Within DFT (LDA), Ag2CrO2 [P-3m1] (uud state) is found to have a magnetic moment of 0.16 Bohr magnetons per atom.
S4Te2VZr2 [Cm] was studied in HSE06+D3(BJ), where its magnetic moment equals 0.20 Bohr magnetons per atom.
CoHfOsZr [F-43m] was studied in r2SCAN+rVV10, where its magnetic moment equals 0.27 Bohr magnetons per atom.
BaF6Mo [R-3] (+3.38% [11-20]/[0001] shear strain) was studied in MS-B86bl, where its magnetic moment equals 0.25 Bohr magnetons per atom.
CoB4O7 [Cmcm] (spins ferromagnetic) was studied in DFT (r2SCAN), where its magnetic moment equals 0.25 Bohr magnetons per atom.
AlC2Cr2Ti [P63/mmc] (+2.25% [11-20]/[0001] shear strain) was studied in DFT (r2SCAN), where its magnetic moment equals 0.47 Bohr magnetons per atom.
Within r2SCAN+SOC, Fe6O [P-31m] is found to have a magnetic moment of 2.49 Bohr magnetons per atom.
Cr4GaZn [P4/nmm] was studied in r2SCAN+rVV10 (remark: not the ground state; doubtful), where its magnetic moment equals 0.04 Bohr magnetons per atom.
Within rVV10, MnPd [P4/mmm] (under 6 GPa pressure) (remark: not the ground state) is found to have a magnetic moment of 2.16 Bohr magnetons per atom.
Within hybrid DFT (HSE06), Co4In3Mn [R-3m] (under biaxial strain of +1.5% in the (0001) plane, other dimensions fixed) is found to have a magnetic moment of 1.28 Bohr magnetons per atom.
Co4Fe4NiPt [Amm2] (under 5 GPa pressure) was studied in DFT (r2SCAN), where its magnetic moment equals 1.92 Bohr magnetons per atom.
Ge2MnNiSr [I-4m2] (under biaxial strain of -1.5% in the (110) plane, other dimensions fixed) was studied in GAM, where its magnetic moment equals 0.70 Bohr magnetons per atom.
Mn5S6 [P-31c] was studied in DFT-PBEsol (remark: not the ground state), where its magnetic moment equals 0.93 Bohr magnetons per atom.
Within HISS, ClNU [P4/nmm] (under uniaxial strain of +2% in the [001] direction) is found to have a magnetic moment of 0.67 Bohr magnetons per atom.
CrCsTe2 [R3m] (under biaxial strain of +1% in the (0001) plane, other dimensions fixed) was studied in DFT (r2SCAN), where its magnetic moment equals 0.75 Bohr magnetons per atom.
Within PBEsol+SOC, bcc Fe (+1% equibiaxial strain in (110)) is found to have a magnetic moment of 2.12 Bohr magnetons per atom. Experiment gives unstrained Fe (Im-3m) a saturation moment per atom of 2.22 μB (ground state).
Within DFT-PBEsol, rutile MoO2 (-0.75% equibiaxial strain in (110)) is found to have a magnetic moment of 0.59 Bohr magnetons per atom.
beta-CeOPZn was studied in BEEF-vdW, where its magnetic moment equals 0.25 Bohr magnetons per atom.
Within DFT-PBEsol, orthorhombic MnCoSi [Pnma] (-1% uniaxial strain along [010]) is found to have a magnetic moment of 1.07 Bohr magnetons per atom.
Within DFT (r2SCAN), Mn4Pt2CuAg [C222] is found to have a magnetic moment of 0.01 Bohr magnetons per atom.
Fe3Pd [Cmmm] was studied in DFT (LDA), where its magnetic moment equals 1.99 Bohr magnetons per atom.
Within hybrid DFT (HSE06), LiFeBr2I2 [C2] (+1.5% biaxial strain in the (001) plane, other dimensions held) is found to have a magnetic moment of 0.00 Bohr magnetons per atom.
Within rev-vdW-DF2, STe7V2W2 [P3m1] is found to have a magnetic moment of 0.14 Bohr magnetons per atom.
Ag4CoCu3 [P3m1] (+0.75% equibiaxial strain in (10-10)) was studied in DFT (LDA), where its magnetic moment equals 0.21 Bohr magnetons per atom.
Within HSE03, Hf4VS8Te2 [P3m1] is found to have a magnetic moment of 0.10 Bohr magnetons per atom.
CrIr6V [P4/mmm] was studied in DFT (r2SCAN), where its magnetic moment equals 0.21 Bohr magnetons per atom.
Fe6GaSn [P-6m2] (lattice parameters set to Fe6GaGe values) was studied in N12, where its magnetic moment equals 1.52 Bohr magnetons per atom.
AsCaHMn [P4/nmm] was studied in PBEsol+SOC, where its magnetic moment equals 0.41 Bohr magnetons per atom.
Within DFT (LDA), S2Se4V2W [P3m1] (+4.5% [11-20]/[1-100] shear strain) is found to have a magnetic moment of 0.18 Bohr magnetons per atom.
Within AM05+U, Cu2NiO4Sn [P2/m] (90-degree spiral spin configuration) is found to have a magnetic moment of 0.00 Bohr magnetons per atom.
Within DFT (LDA), BaCu3O4 [Cmmm] (remark: doubtful) is found to have a magnetic moment of 0.00 Bohr magnetons per atom.
Within DFT-PBEsol, Fe6GeSn [P4/mmm] is found to have a magnetic moment of 1.42 Bohr magnetons per atom.